{"formula": "tetragonal N3Ti2Zr", "sg": "P4/nmm", "xc": "r²SCAN", "lattice constant a [Å]": 3.100, "lattice constant c [Å]": 13.07, "density [g/cm³]": 6.051, "mean distance to the nearest neighbour [Å]": 2.105}
{"formula": "orthorhombic Nb5Ni", "sg": "Cmmm", "case": "-1% biaxial strain in the (001) plane", "xc": "r²SCAN", "lattice constant a [Å]": 4.526, "lattice constant b [Å]": 13.18, "lattice constant c [Å]": 3.338, "density [g/cm³]": 8.725, "mean distance to the nearest neighbour [Å]": 2.714, "shortest distance from Ni to its first shell of neighbours [Å]": 2.712}
{"formula": "monoclinic SSb2Se2", "sg": "C2/m", "xc": "r2SCAN+D3(BJ)", "lattice constant a [Å]": 6.894, "lattice constant b [Å]": 3.978, "lattice constant c [Å]": 9.787, "density [g/cm³]": 5.519, "mean distance to the nearest neighbour [Å]": 2.800, "mean distance from Sb to its 6 nearest neighbours [Å]": 2.835}
{"formula": "γ-GaSe", "sg": "R3m", "xc": "HSE06+D3", "lattice constant a [Å]": 3.762, "lattice constant c [Å]": 24.52, "density [g/cm³]": 4.929, "mean distance to the nearest neighbour [Å]": 2.454, "shortest distance from Ga to its first shell of neighbours [Å]": 2.449, "longest distance from Ga to its first shell of neighbours [Å]": 2.459, "observed": "a = 3.74, c = 23.86 Å (hexagonal, c = 23.86 polytype); GaSe (phase not stated): density = 5.03 g/cm³ (298 K)"}